B4 zinc oxide, oxygen–zinc divacancy, charge +2, spin 1, about Cs symmetry, nucleus: Zn with 4 O at 1.94 to 2.01 Å, 2.01 Å from the atom with the most spin, mean of 2 alike, the higher in isotropic coupling's size of 2 such / r2SCAN on HSE06 geometries (remark: the isotropic part lacks core polarization) / isotropic hyperfine coupling constant of ⁶⁷Zn -10.4 MHz / ⁶⁷Zn anisotropic hyperfine constant b (A∥ = a + 2b) 1.38 MHz